r²SCAN on r²SCAN+rVV10 geometries predicts that a Cl atom (bonded to Mo; one of 3 alike) of intact adsorbed MoOCl4 on hydroxylated (0001) surface of α-Al₂O₃ with a bridging OH density of 15.3 nm⁻² (surface concentration Γ = 0.73 nm⁻²) (remark: a bond of the surface opens) has a ground-state partial charge on Cl from Bader analysis of -0.42 e.
DFT (PBEsol) predicts that C11b WSi₂ with Ti substituted on W sites at the (114)[11̄0] symmetric tilt grain boundary (Γ = 1/0.82 atoms/nm²) (remark: not checked against measurements) has a solute-induced change in the work of separation per solute atom in the Rice-Wang model, lowest-energy site on either fracture surface (negative = embrittling) of -0.26 eV.
r²SCAN-D4//ωB97X-D3(BJ) gives the gas-phase ion-pair formation e⁻ + Si(OH)2(OEt) → Si(OH)(OEt)⁺ + OH⁻ + e⁻ (remark: not checked against measurements) a thermochemical onset at 0 K of 10.31 eV.
r²SCAN on HSE06 geometries gives a vacancy on the C sublattice next to Si on the C site in 4H-SiC (4H polytype, charge +1, spin 1/2, on the quasi-cubic site of C and the quasi-cubic site of C, about C1 symmetry, nucleus: Si with 2 C at 1.89 Å and 2 Si at 2.20 to 2.56 Å, 3.2 Å from the atom with the most spin) (remark: the isotropic part lacks core polarization) a ²⁹Si isotropic hf coupling (A_xx + A_yy + A_zz)/3 of -203 MHz and an anisotropic ²⁹Si hyperfine constant b (A∥ = a + 2b) of -10.8 MHz.
r²SCAN+rVV10 predicts that Ruddlesden-Popper-type Sr₂TiO₄ with lead substituting for 1 of the strontium atoms in 4 formula units (stress-free, space group Cm) (remark: not checked against measurements) has an average Sr–ligand bond length of 2.663 Å, a shortest bond distance involving strontium of 2.459 Å, an effective coordination number (ECoN) of Sr of 8.7, a maximum deviation of strontium from its ideal crystallographic position of 0.05 Å, an average Pb–ligand bond length of 2.587 Å and a shortest bond distance involving lead of 2.410 Å.
r²SCAN ΔSCF on HSE06 geometries predicts that an O atom (bonded to 3 Al at 1.79 to 1.82 Å; 2.4 Å from the defect's centre; 5.0 Å into the amorphous Al2O3 from the interface) at an O vacancy (charge +2; 4.2 Å into the amorphous Al2O3 from the interface) in a stack of amorphous Al2O3 on amorphous In3GaZn2O8 (remark: atoms' shifts narrowly missed their lab check; one small model of the interface; includes a wider rearrangement of the stack) has a ΔBE (O 1s, same atom, with defect minus without) of 0.84 eV.
LAK on r²SCAN geometries gives a Ga atom (neighbours O at 1.80, 1.83 and 1.87 Å; nearest metal Zn at 2.65 Å; 1.49 Å from the defect) with the most spin in its sphere at an O vacancy (charge +1; the missing O was bonded to 1 Ga and 2 Zn; nearest metals Ga at 1.5 Å, Zn at 2.1 Å, Zn at 2.2 Å, Ga at 2.9 Å and Ga at 3.2 Å) in a-GaZnO (Ga:Zn = 1:1) (remark: a learned potential made the glass; this form is never the stable one in HSE06) a s-orbital spin population in the atom's PAW sphere of 0.059 electrons, a p component of the local spin magnetization in the PAW sphere of 0.079 electrons and a n_d↑ − n_d↓ in the atom's PAW sphere of 0.015 electrons.
DD-RSH-CAM gives P in an interstitial position in ZrHfO₄ in Cmmm, orthorhombic (remark: a lower state may be missing; an unsure finite-size correction; this method missed its lab check) an ε(+5/+3) − E_v of 3.67 eV and an E_c − ε(+5/+3) of 2.78 eV.